DFT results

Formula & Symmetry & System & Method & Result \\
\hline
T′-CuLa2O4 & No. 139 & cadmium incorporated on the lanthanum sublattice (Cd_La), 1 of 10 replaced & r²SCAN & length of lattice vector a 3.970 angstrom; c-axis lattice parameter 12.66 angstrom; average distance from the dopant site to its 4 nearest neighbors 2.264 angstrom; relative change in volume per atom -0.797 % \\
In3Rh2Hf3 & No. 189 & - & r²SCAN & length of lattice vector a 7.438 angstrom; c-axis lattice parameter 3.267 angstrom \\
WMo3Se7Te & P3m1 & Bi substituting for W, 1 in 4 & r²SCAN+D3(BJ) & length of lattice vector a 3.382 angstrom; c-axis lattice parameter 26.13 angstrom; average distance from the dopant site to its 6 nearest neighbors 2.733 angstrom; relative change in volume per atom 2.524 % \\
Sn4TiPd3La2 & No. 21 & lead incorporated on the tin sublattice (Pb_Sn) (site 2 of 3), 1 of 12 replaced & r²SCAN & length of lattice vector a 6.322 angstrom; b-axis length 6.332 angstrom; c-axis lattice parameter 11.61 angstrom; average distance from the dopant site to its 4 nearest neighbors 2.784 angstrom; relative change in volume per atom 0.599 % \\